Computed values

compound, space group, case, functional, remark, result
polar Pca2₁ orthorhombic HfO2, -, "lattice-matched to the polar phase's (001) plane under -1% biaxial strain, in its own preferred orientation by energy", r2SCAN+rVV10, -, average effective coordination number of Hf 6.8; average length of bonds to Hf 2.124 Å; average effective coordination number of O 3.4; average length of bonds to O 2.122 Å
pristine Mo(110), -, "reaction [CH3S]* + MoCl5 → Cl* + [CH3S]MoCl4 at a full inhibitor layer of methanethiol (bound by MeSH → CH3S* + ½ H2; 7.8 per nm²), lateral cell area 1.54 nm², under 10 Pa of gas", transition-state theory on rev-vdW-DF2//r2SCAN+rVV10, "not checked against measurements; each molecule is taken to wait as the bound ion; from a constrained structure, not a true saddle; the adsorbed precursor is ionized, so this holds only at about one per cell; the separated products may be too high; with estimated vibrations", "log10 of the site-normalised net rate (s⁻¹) at 250 °C, parallel reactions not considered -7.0; log10 of the site-normalised net rate (s⁻¹) at 400 °C, parallel reactions not considered -2.8; log10 of the site-normalised net rate (s⁻¹) at 550 °C, parallel reactions not considered -1.2"
"InGaZnO4 (amorphous, quench rate = 3 K/ps)", -, "Ga atom (neighbours O at 1.81, 1.85 and 1.94 Å; nearest metal Zn at 2.99 Å; 1.82 Å from the defect) with the most spin in its sphere at an O vacancy (charge +1; the missing O was bonded to 1 In, 1 Ga and 2 Zn; nearest metals Ga at 1.8 Å, Zn at 2.1 Å, Zn at 2.5 Å, In at 2.6 Å and Ga at 3.5 Å)", r²SCAN, a learned potential made the glass; it may ionize in a larger cell; this form is never the stable one in HSE06, s-like net spin within the atom's PAW radius 0.070 electrons; spin-up minus spin-down p occupancy of the atom's PAW sphere 0.075 electrons; d-orbital spin population in the atom's PAW sphere 0.011 electrons
beta-Si3N4, P63/m, "carbon–hydrogen complex (C_Si–H_i), charge -3, C1 symmetry, local vibrational mode: the highest of 3 found about its light atoms, mainly a stretch of C-H", PBEsol at r2SCAN's lattice, further local modes may be missing, harmonic wavenumber 3096 cm-1
clean Si(100)-p(2×2) with buckled dimers, -, "Ta atom (bonded to 5 F, and to Si of the surface) of intact adsorbed TaF5, adsorbate coverage of 0.85 per nm²", r2SCAN on r2SCAN+rVV10 geometries, "partly dissociated, with a bond stretched by over 18%", Bader effective charge of tantalum in the ground state 2.81 e
gas-phase reaction Te(NiPr2)2 → Te(NHiPr)(NiPr2) + propene, -, -, transition-state theory on r2SCAN-D4//PBE0-D3(BJ), not checked against measurements, lg(k∞/s⁻¹) at T = 200 °C -13.4; lg(k∞/s⁻¹) at T = 300 °C -8.8; lg(k∞/s⁻¹) at T = 400 °C -5.5
Ti(NH2)Br3 on the mixed nitrogen/titanium-terminated TiN (100) surface, -, -, optB88-vdW//rev-vdW-DF2, the same calculation in rev-vdW-DF2 missed its lab check, "formation energy relative to Ti(s), HBr(g), NH3(g) and H2(g) -8.46 eV"
SiBrCl2 adspecies on the Si termination of Mo3Si(110), -, -, optB88-vdW//rev-vdW-DF2, the same calculation in rev-vdW-DF2 missed its lab check, "formation energy relative to HCl(g), SiH4(g), HBr(g) and H2(g) -3.95 eV"
Σ57 (871)[-111] symmetric tilt grain boundary in fcc Ir, -, -, r²SCAN, -, d_min(Ir-Ir) 2.48 Å
the reaction Sc(MeCp)2* → Sc(MeCp)* + (MeCp)* on Al/Sc-terminated Al3Sc(111), -, -, rev-vdW-DF2, this method puts whole depositions too far uphill, reaction energy with each species adsorbed separately -0.10 eV
interstitial H in amorphous In-Zn oxide (In:Zn = 1:3), -, 153-atom sample no. 2, r²SCAN, "a learned potential made the glass; the activation energy is too high, to judge by measurements", "migration energy for long-range transport measured from the global-minimum site, charge state +1 1.49 eV"
glassy SiO2 of low density, -, one Cl2 molecule, transition-state theory on PBE0-D3(BJ) on r2SCAN+rVV10 geometries, not checked against measurements; the glass is a bond-switching model; may hold only below about 10^3 Pa; uncertain by an order of magnitude or more; a real film may be far more permeable, "log₁₀[P/(mol m⁻¹ s⁻¹ Pa⁻¹)] for the dilute gas at 25 °C, 5-cell median -14.4"
Cu2O(100) with 5.6 bridging OH per nm² (a model of copper's native oxide), -, "dicarbonyl(methylcyclopentadienyl)(nitrosyl)molybdenum adsorbed, 1.43 nm² cell", r2SCAN+rVV10, not checked against measurements, molecular adsorption energy (negative if bound) -0.90 eV
the gas-phase ion-pair formation e⁻ + GeH2(NHMe2) → GeH2⁻ + HNMe2⁺ + e⁻, -, -, PBE0-D3(BJ)//ωB97X-D3(BJ), not checked against measurements, minimum energy thermochemically required for the reaction at 0 K 8.13 eV
amorphous TiO2 surface bearing 4.1 OH groups per nm², -, "reaction Ru(tmm)(CO)3 → Ru(tmm)(CO)2* + CO (Ru(tmm)(CO)3 = tricarbonyl(trimethylenemethane)ruthenium) at a full inhibitor layer of acetic acid (bound by AcOH + OH* → C2H3O2* + H2O; 4.1 per nm²), lateral cell area 1.46 nm², under 10 Pa of gas", transition-state theory on ωB97M-V//r2SCAN+rVV10, not checked against measurements; an unconfirmed saddle; its electronic state is in doubt; one patch of a glass that a learned potential made; with estimated vibrations, "Arrhenius activation energy referenced to the adsorbed state at 250 °C 1.71 eV; log10 of the first-order rate constant for reaction of the adsorbed species, in s⁻¹, at 250 °C -3.7; decadic logarithm of the reverse reaction rate constant, k in s⁻¹, at 250 °C 8.7; log10 of the reaction probability per impingement at T = 250 °C -14.2"
wurtzite Al0.83Sc0.17N with In on 2.08% of the cation sites, -, "stress-free, one quasi-random Al39Sc8InN48 cell", HSE06 on r2SCAN+rVV10 geometries, this method missed its lab check, computed band-gap energy (counting any defect levels) 5.07 eV